{"formula": "scandium manganese palladium germanide (Sc3Mn2PdGe3)", "sg": "Amm2", "case": "(010) slab, 16.9 Å film", "xc": "r2SCAN meta-GGA", "remark": "not the ground state; doubtful", "specific surface energy [J/m2]": 1.73}
{"formula": "TaAs2", "sg": "I4/mmm", "case": "(001) surface, 8.5 Å film", "xc": "HSE06 hybrid DFT", "remark": "doubtful: it includes the strain energy of another functional's geometry", "specific surface energy [J/m2]": 0.61}